Mg on the Na site (Mg_Na) in monoclinic sodium hydroxide (1/8 substitution) was studied in DFT-PBEsol, where its substitution energy E_sub equals -0.55 eV.
Within r²SCAN+D3(BJ), Al on the Ta site (Al_Ta) in tantalum disulfide (TaS2) (R-3m) (1/8 substitution) is found to have a substitution energy E_sub of 0.56 eV.
Within DFT-r2SCAN, Y on the Zr site (Y_Zr) in Th3P4-type zirconium(IV) nitride (1/12 substitution) is found to have a substitution energy E_sub of 1.52 eV.
Within DFT-r2SCAN, Au on the Pt site (Au_Pt) (site 2 of 2) in alpha-NbPt3 (1/24 substitution) is found to have a substitution energy E_sub of 0.82 eV.
Within PET-MAD-S 1.6 (machine-learned potential), substitutional Sn (Sn_Bi) in rhombohedral bismuth (R-3m) (1/32 substitution) is found to have a substitution energy E_sub of 0.28 eV.
As on the Sb site (As_Sb) (next to 1 Ga and 3 In) in In3Ga2AlSb6 (Pm) (1/12 substitution) was studied in DFT-HSE06, where its substitution energy E_sub equals -0.26 eV.
I on the Te site (I_Te) in ordered BeSe0.5Te0.5 (I-42d) (1/16 substitution) was studied in DFT-PBEsol (remark: doubtful), where its substitution energy E_sub equals 1.43 eV.
Within r²SCAN+SOC, Re substituting for Cu in B2 PdCu (Pm-3m) (1 in 16) (remark: doubtful: it includes the strain energy of another functional's geometry) is found to have a substitution energy E_sub of 1.20 eV.
Within optPBE-vdW, Pd on the Al site (Pd_Al) in Ti5Al2C3 (R-3m) (1/8 substitution) (remark: doubtful: it includes the strain energy of another functional's geometry) is found to have a substitution energy E_sub of 0.38 eV.
Within DFT-r2SCAN, Ba on the Rb site (Ba_Rb) in RbKPdBr4 (Pmmm) (1/8 substitution) is found to have a substitution energy E_sub of -2.09 eV.
Bi on the Te site (Bi_Te) in RbK2TeH (P4/mmm) (1/8 substitution) was studied in SevenNet-l3i5 (machine-learned potential), where its substitution energy E_sub equals 2.05 eV.
Pb on the Mo site (Pb_Mo) in TaMo2 (I4/mmm) (1/18 substitution) was studied in PET-OMat-S (machine-learned potential), where its substitution energy E_sub equals 2.83 eV.
Ru on the Rh site (Ru_Rh) in RhPtGe2 (Pmn21) (1/8 substitution) was studied in MACE-MPA-0 (machine-learned potential), where its substitution energy E_sub equals 0.54 eV.
Within DFT-HSE06, Ga on the Si site (Ga_Si) (site 4 of 8) in SnGeSi4 (Pm) (1/16 substitution) (remark: doubtful: it includes the strain energy of another functional's geometry) is found to have a substitution energy E_sub of 0.04 eV.
C on the N site (C_N) (next to 4 Hf and 2 Zr) in ordered Hf1.5Zr0.5N (C2/m) (1/12 substitution) was studied in DFT-r2SCAN, where its substitution energy E_sub equals 1.80 eV.
Within DFT-r2SCAN, Ni on the W site (Ni_W) in strontium tungstate (SrWO4) (C2/c) (1/4 substitution) is found to have a substitution energy E_sub of 11.09 eV.
Within r²SCAN+rVV10, Be on the Si site (Be_Si) in CaF2-type cobalt disilicide (1/32 substitution) (remark: doubtful) is found to have a substitution energy E_sub of 1.25 eV.
Within BEEF-vdW, S substituting for P in chalcopyrite CdGeP2 (I-42d) (1 in 16) (remark: doubtful: it includes the strain energy of another functional's geometry) is found to have a substitution energy E_sub of 0.07 eV.
Within PET-OMat-S (machine-learned potential), Zr on the Sc site (Zr_Sc) in ScIrCoGa (F-43m) (1/8 substitution) is found to have a substitution energy E_sub of -0.06 eV.
Sn on the Mg site (Sn_Mg) in zinc-blende magnesium selenide (1/27 substitution) was studied in PET-OMat-S (machine-learned potential), where its substitution energy E_sub equals 2.49 eV.
Bi on the Sn site (Bi_Sn) in Au7Ag3Sn2 (P2/m) (1/4 substitution) was studied in OFR2 (remark: doubtful: it includes the strain energy of another functional's geometry), where its substitution energy E_sub equals 0.43 eV.
Within DFT-r2SCAN, vanadium on the Hf site (next to 5 Hf, 4 Rh and 4 Zr) in ordered Hf1.5Zr0.5Rh (P4mm) (1/12 substitution) is found to have a substitution energy E_sub of 0.95 eV.
Within DFT-HSE06, S on the O site (S_O) in pinchite (Hg5O4Cl2) (1/16 substitution) is found to have a substitution energy E_sub of 0.12 eV.
Se on the S site (Se_S) in Sc2BiS (R-3m) (1/7 substitution) was studied in r²SCAN-L (remark: doubtful: it includes the strain energy of another functional's geometry), where its substitution energy E_sub equals 0.49 eV.